Computed values

[r2SCAN] amorphous Ga-Zn oxide (Ga:Zn = 1:2), O atom (bonded to 2 Ga and 1 Zn at 1.87 to 2.03 Å), defect-free, quenched sample 1 (remark: such values missed their lab check; a learned potential made the glass): NQCC C_Q for ¹⁷O = -4.16 MHz, quadrupole asymmetry parameter η = 0.85
[r2SCAN] low-density amorphous InGaZnO4 (5.24 g/cm³), O atom (bonded to 1 In, 1 Ga and 1 Zn; 3.86 Å from the defect) at interstitial H (charge +1; as a hydroxyl; nearest metals Ga at 2.5 Å, Ga at 2.6 Å, Zn at 2.6 Å, In at 2.7 Å and Ga at 2.9 Å) (remark: such values missed their lab check; a learned potential made the glass): NQCC C_Q for ¹⁷O = 3.96 MHz, quadrupole asymmetry parameter η = 0.77
[r2SCAN] amorphous InZnO_x (In/Zn = 1/3), O atom (bonded to 1 In and 3 Zn; 2.94 Å from the defect) at an O vacancy (charge 0; the missing O was bonded to 1 In and 3 Zn; nearest metals Zn at 1.8 Å, Zn at 1.8 Å, Zn at 1.8 Å, In at 2.2 Å and Zn at 3.1 Å) (remark: such values missed their lab check; a learned potential made the glass; includes a lasting rearrangement of the glass): NQCC C_Q for ¹⁷O = -1.65 MHz, quadrupole asymmetry parameter η = 0.62
[r2SCAN] non-crystalline In2O3, O atom (neighbours In at 2.07 Å (which has 5 O), In at 2.23 Å (5 O), In at 2.23 Å (5 O), In at 2.45 Å (6 O); 2.59 Å from the defect) at interstitial H (charge -1; as H on metal; nearest metals In at 1.8 Å, In at 1.9 Å, In at 2.8 Å, In at 2.9 Å and In at 3.5 Å) (remark: such values missed their lab check; a learned potential made the glass; usually not the lowest form at this charge): NQCC C_Q for ¹⁷O = 1.98 MHz, quadrupole asymmetry parameter η = 0.81